formula; case; functional; remark; result
cation-codoped polar orthorhombic HfO2 containing Sc (9.38% of cation sites) and V (9.38% of cation sites); stress-free, one quasi-random Hf26Sc3V3O64 cell; r2SCAN+rVV10; not checked against measurements; average high-frequency dielectric constant ε∞ 5.09
rhombohedral lanthanum aluminate; H(i)–Mg(Al), charge -2, atom: Mg with 6 O at 1.99 to 2.06 Å and 1 H at 2.09 Å, part of the defect; r2SCAN; -; ground-state Bader charge of Mg 1.67 e
amorphous Ga-Zn oxide (Ga:Zn = 1:2); "O atom (bonded to 4 Zn; 2.80 Å from the defect) at an O vacancy holding one H (charge +1; as H on metal; the missing O was bonded to 1 Ga and 3 Zn; nearest metals Ga at 1.9 Å, Zn at 2.0 Å, Zn at 2.5 Å, Zn at 2.6 Å and Zn at 3.5 Å)"; LAK on r2SCAN geometries; "such values missed their lab check; a learned potential made the glass"; NQCC C_Q for ¹⁷O -1.59 MHz
single Ta adatom on one-layer MoTe2; -; rev-vdW-DF2; "the same calculation in r2SCAN+rVV10 missed its lab check on barriers; a closer site of lower spin may have been missed; the adatom is metastable, as it's lower once it enters or rearranges the surface; it may sink or react before it hops"; Ea for hopping along the fast-diffusion direction 0.618 eV
O vacancy with added 2 H near the interface of SiO2 on relaxed Si0.25Ge0.75(001); 0.0 Å into the amorphous SiO2 from interface 1; r2SCAN; "one site in one model; not checked against measurements"; "binding energy (positive if bound) relative to 2 separate atoms of interstitial H 8.6 Å into the Si0.25Ge0.75 (Fermi level at the VBM of Si0.25Ge0.75) 2.60 eV; binding energy (positive if bound) relative to 2 separate atoms of interstitial H 8.6 Å into the Si0.25Ge0.75 (Fermi level at mid-gap of Si0.25Ge0.75) 2.80 eV; binding energy (positive if bound) relative to 2 separate atoms of interstitial H 8.6 Å into the Si0.25Ge0.75 (Fermi level at the CBM of Si0.25Ge0.75) 2.32 eV"
pristine (-111) facet of m-ZrO2; "C atom (in C4H10N; bonded to 2 H, N and C; one of 2 alike) of reacted Ta(NtBu)(NEt2)3 (split into C12H29N3Ta (on O and Zr) and C4H10N (on Zr)), coverage 0.56 per nm²"; PBEsol ΔSCF on r2SCAN+rVV10 geometries; "its lab check passed, but had no case like this; other products may be lower"; binding energy Eb of the carbon 1s level with respect to the vacuum level of the surface without adsorbates (calibrated to one measured line) 290.18 eV
cleavage of Si-C in Si(OH)3-CF3(aq) under acid hydrolysis by H3O⁺, cluster model of an as-deposited or plasma-exposed low-k dielectric film; 3 further explicit waters, etchant at 1 mol/L, associative path; ωB97M-V/SMD//B3LYP-D4; "this method missed its lab check; probably too high, as the hydronium must stay beside the bond"; "Eel(reactant complex) − Eel(separated reactants) -41.9 kJ/mol; ΔEel(separated reactants → TS1, Si–O formation + H transfer) 21.7 kJ/mol; electronic energy of the intermediate (IM, adduct) relative to the separated-reactant asymptote 2.5 kJ/mol; electronic energy of the second transition state (Si–C bond breaking with 2 hydrogen transfers) with respect to the isolated reactants 69.7 kJ/mol; electronic energy ΔE of the product complex referenced to the free reactants -150.9 kJ/mol"
amorphous Ga2O3 (a-Ga2O3); "O atom (bonded to 3 Ga; 3.68 Å from the defect) at interstitial H (charge +1; as a hydroxyl; nearest metals Ga at 2.4 Å, Ga at 2.4 Å, Ga at 2.8 Å, Ga at 3.0 Å and Ga at 3.3 Å)"; r2SCAN; "such values missed their lab check; a learned potential made the glass"; "NQCC C_Q for ¹⁷O 5.92 MHz; electric field gradient asymmetry parameter 0.44"